{"formula": "(101)-oriented alpha-cristobalite SiO2 with 4.9 Q3 Si-OH surface sites per nm²", "case": "band of the Si-O stretch of OH bonded to Hf and Si (one mode per cell) at the reacting site after the step O-HfCl3* + HCOOH → O-HfCl2(O2CH)* + HCl (earlier: HfCl4 binds at O-H and loses Cl as HCl), simulation cell of 1.6 nm²", "xc": "GGA-PBEsol", "remark": "such values missed their lab check in r2SCAN+rVV10; another conformer than in r2SCAN+rVV10; the product may have lower forms", "ω_harm [cm⁻¹]": 800}